Computed values

formula & symmetry & system & measured & method & remark & result \\
\hline
TiSnS$_4$ (110) surface & Imma & 10.0 Å thin film & - & DFT-PBEsol & - & electron affinity (EA) 5.4 eV \\
ordered Sn$_{0.25}$Si$_{0.25}$Ge$_{0.5}$ & P3m1 & tin-site aluminum, substituted fraction x = 1/9 & - & DFT-PBE & - & a-axis length 4.121 Å; c 6.893 Å; average bond length at the dopant site (4 nearest neighbors) 2.479 Å; change in cell volume per atom -1.485 % \\
ordered Mg$_{0.75}$Zn$_{0.25}$S (11-20) surface & R-3m & 9.1 Å thin film & - & PBEsol+D3 & - & electron affinity (EA) 3.6 eV \\
diamond-cubic Ge & Fd-3m & neutral Ge vacancy, 54-atom cell, from the pure elements & Ge (Fd-3m): vacancy formation energy 2 eV (from quenched-in acceptor attributed to vacancy, quenching) & SCAN & doubtful: it includes the strain energy of another functional's geometry & formation enthalpy 2.6 eV \\